{"formula": "Mn2KO4", "sg": "P2_1/m, No. 11", "case": "transition: Néel", "xc": "r²SCAN+U fit to orders, Monte Carlo", "T_N from exchange constants fitted to spin-configuration energies [K]": 59}
{"formula": "NaFeS2", "sg": "P21/c", "case": "transition: Néel", "xc": "r²SCAN fit to orders, Monte Carlo", "T_N from exchange constants fitted to spin-configuration energies [K]": 1031}